Computed values

compound	space group	case	theory	remark	result	lab value
Ta₃Br₆Cl₂	-	two-dimensional structure	PBEsol	doubtful: the average over energy may be far from the value at the Fermi level itself, and can even change the other way	electronic density of states near the Fermi level (within about 0.4 eV) 0.255 states/eV per atom	-
HfTa2C3	P-3m1	-	LDA	-	electronic density of states near the Fermi level (within about 0.4 eV) 0.282 states/eV per atom	-
Ru5Ir	R32	neutral Ru vacancy (next to 3 Ir and 9 Ru), 24-atom cell	r²SCAN	-	electronic density of states near the Fermi level (within about 0.4 eV) 0.901 states/eV per atom	-
Ge3C	P-4m2	-	GFN1-xTB (tight binding)	-	electronic density of states near the Fermi level (within about 0.4 eV) 0.084 states/eV per atom	-
HfMoAs₂	Imm2	neutral O at an interstitial site, 36-atom simulation cell	WC	-	electronic density of states near the Fermi level (within about 0.4 eV) 0.280 states/eV per atom	-
InSnO₃Br	Pmmm	Ga-on-Sn substitution, 1 in every 4 substituted	PBEsol	-	electronic density of states near the Fermi level (within about 0.4 eV) 0.277 states/eV per atom	-
ZrTe₂	P3̄m1	+1.5% biaxial strain in the (0001) plane	PBE	-	electronic density of states near the Fermi level (within about 0.4 eV) 0.330 states/eV per atom	-
WHfO4	Pmmm	-	r²SCAN	-	electronic density of states near the Fermi level (within about 0.4 eV) 0.479 states/eV per atom	-
WCrSi₄	C2/m	neutral O at an interstitial site, 36-atom simulation cell	PBEsol	-	electronic density of states near the Fermi level (within about 0.4 eV) 0.231 states/eV per atom	-
CdSnAs₂	R3̄m	Zn-on-Cd substitution, 1 in every 7 substituted	RPBE	-	electronic density of states near the Fermi level (within about 0.4 eV) 0.502 states/eV per atom	-
HfTaZr₂Nb₄W₄	Pmm2	-	LDA	-	electronic density of states near the Fermi level (within about 0.4 eV) 0.717 states/eV per atom; excess enthalpy over a mechanical mixture of Pmma HfZrNb₂W₂ and Pmma TaZrNb₂W₂ -2.789 meV atom⁻¹	-
ZrMoS₃Te	P3m1	-	PBE	doubtful	electronic density of states near the Fermi level (within about 0.4 eV) 0.206 states/eV per atom	-
NbSiC₂	P6₃mc	-	PBEsol	-	electronic density of states near the Fermi level (within about 0.4 eV) 0.404 states/eV per atom	-
Mn₂ZnTe₃	P3̄m1	neutral Zn vacancy, 24-atom simulation cell	PBEsol	-	electronic density of states near the Fermi level (within about 0.4 eV) 0.585 states/eV per atom; electron spin polarization in an energy window around E_F -9.51 %; total magnetization of the cell 32.2 μB; maximum spin magnetic moment on a single atom 3.783 μB	-
TaNbC₂	P4/mmm	-	SCAN	-	electronic density of states near the Fermi level (within about 0.4 eV) 0.325 states/eV per atom	-
Hf₃Cu₄Ge₂	P6̄2m	neutral Hf vacancy, 27-atom simulation cell	LAK	-	electronic density of states near the Fermi level (within about 0.4 eV) 0.355 states/eV per atom	-
Hf6CN5	P2/m	Sb substituting for Hf (site 2 of 4), 8.33% Sb	vdW-DF2	-	electronic density of states near the Fermi level (within about 0.4 eV) 0.268 states/eV per atom	-
CsB₃C₅	Amm2	neutral B vacancy (next to 2 B and 1 C), 36-atom simulation cell	LDA	-	electronic density of states near the Fermi level (within about 0.4 eV) 0.169 states/eV per atom	-
orthorhombic PtSi	Pnma	-	PBEsol	-	electronic density of states near the Fermi level (within about 0.4 eV) 0.249 states/eV per atom	-
simple cubic Ge	Pm3̄m	-	r²SCAN	-	electronic density of states near the Fermi level (within about 0.4 eV) 0.438 states/eV per atom	-
VTaC₂	P6̄	-	PBEsol	-	electronic density of states near the Fermi level (within about 0.4 eV) 0.509 states/eV per atom	-
Ti₅MoN₆	C2/m	-	r²SCAN	-	electronic density of states near the Fermi level (within about 0.4 eV) 0.432 states/eV per atom	-
In₂Bi	P6₃/mmc	neutral Bi on the In site (14-fold site), 36-atom simulation cell	r2SCAN+D4	-	electronic density of states near the Fermi level (within about 0.4 eV) 0.437 states/eV per atom	-
TaSi	Cmmm	-	PBE	-	electronic density of states near the Fermi level (within about 0.4 eV) 0.429 states/eV per atom	-
WMoAl₁₀	P312	neutral Al vacancy (site 5 of 5), 36-atom simulation cell	PBEsol	-	electronic density of states near the Fermi level (within about 0.4 eV) 0.285 states/eV per atom	-
Ge₇Si	R3	B-on-Si substitution, 1 in every 4 substituted	PBE	-	electronic density of states near the Fermi level (within about 0.4 eV) 0.154 states/eV per atom	-
V₂MnFe	P4/mmm	Cr-on-Fe substitution, 25% Cr-doped	LDA	-	electronic density of states near the Fermi level (within about 0.4 eV) 0.808 states/eV per atom; total magnetization of the cell 0.000 μB; maximum spin magnetic moment on a single atom 0.000 μB; electron spin polarization in an energy window around E_F 14.55 %	-
WTiGe₂	Pmm2	Ga-on-Ge substitution (next to 6 Ge, 2 Ti and 4 W), 6.25% Ga-doped	LAK	-	electronic density of states near the Fermi level (within about 0.4 eV) 0.401 states/eV per atom	-
Mn₃GaN	Pm3̄m	-	PBE	-	electronic density of states near the Fermi level (within about 0.4 eV) 0.671 states/eV per atom; electron spin polarization in an energy window around E_F -19.75 %; maximum spin magnetic moment on a single atom 1.006 μB	Mn3GaN (cubic, Pm-3m): ordered moment = 2.34 μB (for Mn, 4.2 K)
half-Heusler MnCuSb	-	As-on-Sb substitution, 1 in every 8 substituted	PBEsol	not the ground state	electronic density of states near the Fermi level (within about 0.4 eV) 0.528 states/eV per atom; electron spin polarization in an energy window around E_F -32.52 %; total magnetization of the cell 33.95 μB; maximum spin magnetic moment on a single atom 3.828 μB	-
Ti₃SnS₈	P3̄m1	neutral Sn on the S site (next to 3 Ti), 36-atom simulation cell	LDA	doubtful	electronic density of states near the Fermi level (within about 0.4 eV) 0.370 states/eV per atom	-
TaNbCo4	F-43m	-	PBEsol	-	electronic density of states near the Fermi level (within about 0.4 eV) 1.452 states/eV per atom; electron spin polarization in an energy window around E_F -5.15 %	-